compound; symmetry; case; functional; remark; result
NH4VO2(SO4)·3H2O; P21; electrons; r2SCAN+SOC; The electrons are so heavy that they may hop rather than move in bands, which the calculation assumes; "Seebeck coefficient at 900 K (doping 1e+18 per cm³) -801 μV/K; Seebeck coefficient at 900 K (doping 1e+19 per cm³) -603 μV/K; Seebeck coefficient at 900 K (doping 1e+20 per cm³) -404 μV/K; Seebeck coefficient at 900 K (doping 1e+21 per cm³) -199 μV/K"
Rb2Si2O5; C2/c; electrons; r2SCAN+SOC; -; "Seebeck coefficient at 900 K (doping 1e+18 per cm³) -545 μV/K; Seebeck coefficient at 900 K (doping 1e+19 per cm³) -348 μV/K; Seebeck coefficient at 900 K (doping 1e+20 per cm³) -162 μV/K"
Mg3CdO4; Pmn21; free carriers (electrons); r2SCAN+SOC; -; "Seebeck coefficient at 900 K (doping 1e+18 per cm³) -499 μV/K; Seebeck coefficient at 900 K (doping 1e+19 per cm³) -304 μV/K; Seebeck coefficient at 900 K (doping 1e+20 per cm³) -130 μV/K"
BaMg(SO4)2; R-3; holes; HSE06+SOC; The holes are so heavy that they may hop rather than move in bands, which the calculation assumes; "Seebeck coefficient at 900 K (doping 1e+18 per cm³) 871 μV/K; Seebeck coefficient at 900 K (doping 1e+19 per cm³) 672 μV/K; Seebeck coefficient at 900 K (doping 1e+20 per cm³) 474 μV/K; Seebeck coefficient at 900 K (doping 1e+21 per cm³) 278 μV/K"
Ba2HfSnO6; Fm-3m; mobile holes (h⁺); r2SCAN+SOC; -; "Seebeck coefficient at 900 K (doping 1e+18 per cm³) 846 μV/K; Seebeck coefficient at 900 K (doping 1e+19 per cm³) 648 μV/K; Seebeck coefficient at 900 K (doping 1e+20 per cm³) 450 μV/K; Seebeck coefficient at 900 K (doping 1e+21 per cm³) 252 μV/K"
cesium tetrachloroplatinate; P4/mmm; free carriers (electrons); r2SCAN+SOC; -; "Seebeck coefficient at 900 K (doping 1e+18 per cm³) -707 μV/K; Seebeck coefficient at 900 K (doping 1e+19 per cm³) -508 μV/K; Seebeck coefficient at 900 K (doping 1e+20 per cm³) -310 μV/K; Seebeck coefficient at 900 K (doping 1e+21 per cm³) -112 μV/K"
TcO3F; P21/c; holes; r2SCAN+SOC; The holes are so heavy that they may hop rather than move in bands, which the calculation assumes; "Seebeck coefficient at 900 K (doping 1e+18 per cm³) 866 μV/K; Seebeck coefficient at 900 K (doping 1e+19 per cm³) 668 μV/K; Seebeck coefficient at 900 K (doping 1e+20 per cm³) 470 μV/K; Seebeck coefficient at 900 K (doping 1e+21 per cm³) 272 μV/K"
calcium nitride chloride; R-3m; mobile holes (h⁺); r2SCAN+SOC; The holes are so heavy that they may hop rather than move in bands, which the calculation assumes; "Seebeck coefficient at 900 K (doping 1e+18 per cm³) 931 μV/K; Seebeck coefficient at 900 K (doping 1e+19 per cm³) 732 μV/K; Seebeck coefficient at 900 K (doping 1e+20 per cm³) 534 μV/K; Seebeck coefficient at 900 K (doping 1e+21 per cm³) 336 μV/K"